PET-MAD-S 1.6 (machine-learned potential) run on NbTaC2 (space group P4/mmm) finished: volume per atom = 11 Å3/atom
r2SCAN run on Li2GaPTe, (110) film, about 10 Å thick (on the ordered crystal's own axes) finished: calculated energy gap = 0.0 eV
PET-OMAD-S (machine-learned potential) run on Ba4ICl7 (space group Pm) finished: K_0 = 33 GPa
PBEsol run on Si4H, isolated sheet finished: electron affinity (EA) = 3.9 eV
PBE+D3 run on orthorhombic PbSi2C3 (space group Imm2), (100) face, 8.2 Å slab finished: WF = 4.9 eV
PBE run on SrZrGaSb (space group Amm2), (010) surface, 6.3 Å film finished: WF = 3.3 eV
r2SCAN run on hexagonal In2GaAlO6 (space group P-6m2), germanium replacing gallium, on 1 of 4 sublattice sites finished: calculated largest energy gap near the Fermi level = 2.124 eV, calculated energy gap between occupied and unoccupied states = 0.000 eV
PBE+D3(BJ) run on rhombohedral Ga2TeSe (space group R3m), isolated sheet, 1-layer finished: cleavage energy E_cl = 0.3 J/m2